hybrid DFT (HSE06) gives Tl5Te2I (space group I4/mcm) a calculated least direct gap of 0.71 eV.
DFT (r2SCAN) gives Cu₄PdAl₅O₁₀ (space group #166) a shear modulus of 90 GPa and a Young's modulus of 234 GPa.
r2SCAN+rVV10 predicts that AgAu₂BiO (space group #2) has a volume of 18.8 Å³ per atom.
an optimally tuned hybrid (PBE-based) gives LiLuScTaO₆ (space group #7) a tuned share of exact exchange at short range of 27.2 % and a spread of the Wannier function that it's tuned on of 1.07 Å².
r2SCAN+U predicts that YCuO3 (space group R-3c) has a largest atomic moment of 0.84 μB, a magnetisation of 0.00 T and a lead of parallel spins over the best other order of -239.5 meV per magnetic atom.
r2SCAN+rVV10 predicts that Sn₃MoO₆ (space group #4) has a density of 5.76 g/cm³, an energy above competing phases of 218 meV/atom and a cohesive energy of 4.95 eV/atom.
DFT (r2SCAN) predicts that the (112) facet of Nb₂V₄InSn (space group #123) has a surface energy of 1.77 J/m².
r2SCAN+U+rVV10 predicts that MnFeO₂(OH) (space group #88) has a density of 4.41 g/cm³ and an energy above competing phases of 64 meV/atom.
DFT (r2SCAN) predicts that BaRu₆O₁₂ (space group #87) has a shear modulus of 52 GPa and a Young's modulus of 140 GPa.
r2SCAN+rVV10 gives Ta₇Bi (space group #129) (non-spin-polarized) a density of 15.71 g/cm³, a cohesive energy of 7.60 eV/atom and a states at Fermi level of 0.977 per eV per atom.
DFT (r2SCAN) gives MnAl₂Sn (space group #2) a density of 4.86 g/cm³, an energy above competing phases of 50 meV/atom, a cohesive energy of 3.57 eV/atom and a states at Fermi level of 0.38 per eV per atom.
hybrid DFT (HSE06) predicts that K₂La₄Al₃Ta₂WO₁₈ (space group #147) has a volume of 11.9 Å³ per atom.
DFT (r2SCAN) predicts that Ti₂MoCr (space group #11) has a calculated band gap of 0.00 eV.
DFT (r2SCAN) predicts that CoAuO₂ (space group #65) has a volume of 14.3 Å³ per atom.
DFT (r2SCAN) gives InGe (space group P-1) a volume of 25.5 Å³ per atom.
DFT (r2SCAN) predicts that Au₂AgGa (space group #1) has a volume of 17.7 Å³ per atom.